## Ta2W3 in R-3m, rhombohedral
GGA-PBEsol results
density of states within about 0.4 eV of the Fermi energy: 0.470 states/eV per atom

## Co2C in Pnnm, Sb substituting for Co, 1 in 16
HSE results
density of states within about 0.4 eV of the Fermi energy: 0.397 states/eV per atom

## 2H-vanadium(IV) sulfide, Ta substituting for vanadium, 1 out of 8
rev-vdW-DF2 results
density of states within about 0.4 eV of the Fermi energy: 0.536 states/eV per atom
spin polarisation of the electronic states near the Fermi level: -16.10 %
total spin moment per cell: 5.917 μ_B
largest on-site spin moment: 0.752 μ_B

## FeAl5 in I4/mcm, tetragonal, neutral Al vacancy defect (2-fold site), supercell of 24 atoms
PBEsol+SOC results
density of states within about 0.4 eV of the Fermi energy: 0.620 states/eV per atom
total spin moment per cell: 1.819 μ_B
largest on-site spin moment: 0.704 μ_B
maximum magnitude of the site-projected orbital moment: 0.047 μ_B

## NbW3SSe7 in Pm, monoclinic
rMS-RPBEl results
density of states within about 0.4 eV of the Fermi energy: 0.342 states/eV per atom

## Ag2InNiF8 in P2/m, monoclinic
rVV10 results
density of states within about 0.4 eV of the Fermi energy: 0.510 states/eV per atom
spin polarisation of the electronic states near the Fermi level: 14.54 %
largest on-site spin moment: 1.216 μ_B

## Sr4Ca4Mg3Ag in P1, triclinic
r²SCAN results
density of states within about 0.4 eV of the Fermi energy: 0.972 states/eV per atom

## delta′-NbN in P63/mmc, Cd substituting for Nb, 1 in 18
rev-vdW-DF2 results
density of states within about 0.4 eV of the Fermi energy: 0.280 states/eV per atom

## gamma-titanium monoaluminide, Fe substituting for Al, 6.25% Fe-doped
HSE12 results
remark: doubtful: the cells may be in different spin or electronic states, so their differences needn't come from the stated change
density of states within about 0.4 eV of the Fermi energy: 0.495 states/eV per atom

## Sn3Te in P4/mmm, tetragonal
HSE results
density of states within about 0.4 eV of the Fermi energy: 0.371 states/eV per atom

## WSi5C6 in P2, monoclinic, B substituting for C (next to 3 Si and 1 W), 1 out of 12
GGA-PBEsol results
density of states within about 0.4 eV of the Fermi energy: 0.351 states/eV per atom

## TiAlNb2C4 in P-1, triclinic
TM results
density of states within about 0.4 eV of the Fermi energy: 0.221 states/eV per atom

## SrCo2Ga3 in Cmcm, orthorhombic, Ni substituting for Co, 1 out of 8
WC results
density of states within about 0.4 eV of the Fermi energy: 0.695 states/eV per atom

## MnCoSi2 in P4/mmm, tetragonal
SOGGA results
density of states within about 0.4 eV of the Fermi energy: 0.384 states/eV per atom

## YIrSi in Pnma, orthorhombic, Hf substituting for Y, 12.5% Hf-doped
HISS results
density of states within about 0.4 eV of the Fermi energy: 0.206 states/eV per atom

## CrB-type HfPt
HSE results
density of states within about 0.4 eV of the Fermi energy: 0.394 states/eV per atom

## W2V2S2Te5Se in Cm, monoclinic
rev-vdW-DF2 results
density of states within about 0.4 eV of the Fermi energy: 0.565 states/eV per atom

## Sn4SbAs2 in I-42m, tetragonal, Cd substituting for Sb, 1 out of 5
GGA-PBEsol results
density of states within about 0.4 eV of the Fermi energy: 0.321 states/eV per atom

## PtTe in R-3m, Mg substituting for Pt, 7.14% Mg
HSE results
density of states within about 0.4 eV of the Fermi energy: 0.394 states/eV per atom

## Pt10CuAg in Cm, monoclinic
r²SCAN results
density of states within about 0.4 eV of the Fermi energy: 1.315 states/eV per atom
excess enthalpy over a mechanical mixture of Amm2 Pt5Cu and Amm2 Pt5Ag: 5.137 meV/atom

## IrInO4 in P21/c
r²SCAN results
density of states within about 0.4 eV of the Fermi energy: 0.510 states/eV per atom

## Ca3YAl8 in P3m1, Na substituting for Ca (next to 12 Al and 4 Ca), 1 in 9
r²SCAN results
density of states within about 0.4 eV of the Fermi energy: 0.471 states/eV per atom

## Ti3Se4 in P63/m, Hf substituting for Ti, 1 in 12
r²SCAN results
remark: doubtful: the average over energy may be far from the value at the Fermi level itself, and can even change the other way
density of states within about 0.4 eV of the Fermi energy: 0.588 states/eV per atom

## Y5NiPb3 in P63/mcm
r2SCAN+rVV10 results
density of states within about 0.4 eV of the Fermi energy: 0.650 states/eV per atom